Compound, Case, Functional, Remark, Result
C-on-Si substitution at the tetragonal-MoSi2(110)/Ti(0001) coincidence interface, "solute coverage 1 atom per 0.71 nm², 4:9 coincidence cell, 0.1° rotation, Ti strained 2.8% and 2.5%", RPBE, "not checked against measurements; an idealized interface, with no sites tried inside the Ti; a lower structure may exist; a lower, rearranged form isn't counted; the solute relaxes over 1 Å off that site", "ΔE_seg for the lowest-energy segregation site, bulk MoSi2 substitutional reference (negative = attractive) -2.08 eV"
Ti substituting for Mo at the coincidence interface of tetragonal MoSi2(110) with Ti-terminated TiN(111), "substituting for Mo 3.5 Å from the interface plane, one solute atom per 0.71 nm², matched at 4:9 surface cells, rotated by 0.1°, TiN strained by 0.9% and 0.6%", r2SCAN, "not checked against measurements; an idealized interface, with no sites tried inside the TiN; may not be fully relaxed", "segregation energy E_seg (zero: solute substituting in bulk MoSi2, negative: bound) -0.07 eV"
B substituting for Si at the coincidence interface of tetragonal MoSi2(110) with Ta-terminated WC-type TaN(0001), "substituting for Si 0.6 Å from the interface plane, one solute atom per 0.71 nm², matched at 4:9 surface cells, rotated by 0.1°, TaN strained by 2.8% and 2.5%", r2SCAN, "not checked against measurements; an idealized interface, with no sites tried inside the TaN", "segregation energy E_seg (zero: solute substituting in bulk MoSi2, negative: bound) -0.48 eV"
Cu-for-Si substitution at the (211) twin boundary in C11b MoSi2, 1 solute atom per 0.85 nm², r2SCAN, not checked against measurements, "ΔE_seg for the lowest-energy segregation site, bulk MoSi2 substitutional reference (negative = attractive) -0.71 eV"
Mo-site Mn substitution at the coincidence interface joining tetragonal MoSi2(110) to O-terminated α-quartz-type SiO2(0001), "solute in place of Mo, 1.9 Å away from the interface plane, areal density one solute per 1.59 nm², 9:7 cell matching, rotation angle 19°, SiO2 in-plane strains of 4.4% and 4%", r2SCAN, "not checked against measurements; an idealized interface, with no sites tried inside the SiO2; the partner has distorted", "segregation energy E_seg (zero: solute substituting in bulk MoSi2, negative: bound) -1.25 eV"
Mn_Mo substitution at the coincidence-site-lattice interface between tetragonal MoSi2(110) and β-Si3N4(0001), "solute in place of Mo, 1.1 Å away from the interface plane, areal density one solute per 0.53 nm², 3:1 cell matching, rotation angle 29.9°, Si3N4 in-plane strains of 3.1% and 2.8%", r2SCAN, "not checked against measurements; an idealized interface, with no sites tried inside the Si3N4", "segregation energy E_seg (zero: solute substituting in bulk MoSi2, negative: bound) -1.11 eV"
Cu substituting for Mo at the coincidence interface of tetragonal MoSi2(110) with Si-terminated 3C-SiC(111), "Γ = 1/0.71 atoms/nm², 4:9 interface supercell, twisted by 0.1°, SiC lattice strained -2% and -2.3%", RPBE, "not checked against measurements; an idealized interface, with no sites tried inside the SiC", "ΔE_seg for the lowest-energy segregation site, bulk MoSi2 substitutional reference (negative = attractive) -1.88 eV"